Simulation summary

According to r2SCAN, the (201) surface of Sc4Te3 (Cmmm) has a work function of 3.20 eV.